Simulation summary

Within DFT-PBEsol, ZnSiO3 (space group R-3c, #167) is found to have an electron band mass of 0.31 m0. Sr2AsBr (space group R-3m, #166) was studied in DFT (LDA), where its electron band mass equals 0.21 m0.